compound & system & method & remark & result \\
\hline
hydroxylated (010) surface of β-Ga₂O₃ with OH densities of 5.8 nm⁻² (terminal) and 5.8 nm⁻² (bridging) & W atom (in F5W; bonded to 5 F, and to O of the surface) of the adsorbed product of the step O-H* + WF6 → O-WF5* + HF, coverage 0.73 per nm² & HSE06 ΔSCF on r²SCAN+rVV10 geometries & not checked against measurements; the product may have lower forms; less sure, as electrons probably drifted into a level that the hole pulls down; less sure for a transition metal in a compound & tungsten 4f7/2 core-electron binding energy shift (ΔCEBE) from W bonded to 6 F in gaseous WF₆ -3.36 eV \\
Ir(111), with a quarter layer of O in fcc hollows (2×2) & W atom (in Cl3OW; bonded to O and 3 Cl, and to O and Ir of the surface) of reacted WOCl4 (split into Cl3OW (on Ir and O) and Cl (on Ir)), coverage 0.98 per nm² & r²SCAN ΔSCF on r²SCAN+rVV10 geometries & not checked against measurements; other products may be lower; less sure for a transition metal in a compound & work-function-corrected W 4f7/2 binding-energy shift (φ of the adsorbate-free surface added) relative to W coordinated by O and 4 Cl in the free WOCl₄ molecule -3.61 eV; initial-state part of the W 4f7/2 shift (relative to W bonded to O and 4 Cl in gaseous WOCl4, after adding the adsorbate-free surface's work function) -0.53 eV; final-state (screening) part of the W 4f7/2 shift (relative to W bonded to O and 4 Cl in gaseous WOCl4, after adding the adsorbate-free surface's work function) -3.08 eV \\
pristine GaAs (110) facet & W atom (bonded to 6 F, and to As of the surface) of intact adsorbed WF6, coverage 0.74 per nm² & HSE06 ΔSCF on r²SCAN+rVV10 geometries & not checked against measurements; less sure, as electrons probably drifted into a level that the hole pulls down; less sure for a transition metal in a compound & tungsten 4f7/2 core-electron binding energy shift (ΔCEBE) from W bonded to 6 F in gaseous WF₆ -4.95 eV \\
hydroxylated α-Al2O3(0001), with 15.3 bridging OH per nm² & W atom (in Cl3W; bonded to 3 Cl, and to 3 O of the surface) of the adsorbed product of the step O-H* + O-WCl4* → (O)2WCl3* + HCl (earlier: WCl5 binds at O-H and loses Cl as HCl), coverage 0.73 per nm² & r²SCAN ΔSCF on r²SCAN+rVV10 geometries & not checked against measurements; the product may have lower forms; less sure, as electrons probably drifted into a level that the hole pulls down; about the mean of a spin-split line; less sure for a transition metal in a compound & tungsten 4f7/2 core-electron binding energy shift (ΔCEBE) from W bonded to 6 F in gaseous WF₆ -7.32 eV; final-state term of ΔBE(W 4f7/2) vs. gas-phase WF₆ (reference W bonded to 6 F) -2.18 eV \\